Simulation summary

Calculations on an O atom (neighbours Ga at 1.87 Å (which has 4 O), In at 2.17 Å (5 O), In at 2.20 Å (5 O), Zn at 2.36 Å (4 O)) in a-InGaZnO4 model prepared by cooling at 3 K/ps (sample 3, generated by quenching, no defect introduced) with r2SCAN meta-GGA (remark: not checked against measurements; a learned potential made the glass) yield an O 1s XPS binding energy shift (initial-state approximation) referenced to the mean of all O sites in the defect-free film of -0.03 eV.
With rev-vdW-DF2, we obtain for methyl alcohol adsorbed on an uncovered tantalum (110) surface (adsorbed without dissociation, 0.81/nm²) (remark: the same calculation in r2SCAN+rVV10 missed its lab check; at best metastable, as a reacted form is lower in r2SCAN+rVV10) an adsorption energy (negative if bound) of -0.91 eV.